## double perovskite Ba2LuNbO6
r2SCAN, of the electrons alone, at long wavelengths results
index of refraction: 2.132
birefringence: 0.000

## tetragonal zircon BiVO4 (I41/amd)
r2SCAN, of the electrons alone, at long wavelengths results
index of refraction: 2.310
birefringence: 0.321
experiment: BiVO4 (phase not stated): refractive index 2.45 (at 670 nm, mean index)

## Na4LiMg2AlF12 (P-1)
r2SCAN, of the electrons alone, at long wavelengths results
index of refraction: 1.378
birefringence: 0.002

## Na5LuW4O16 (C2/m)
r2SCAN, of the electrons alone, at long wavelengths results
index of refraction: 1.690
birefringence: 0.096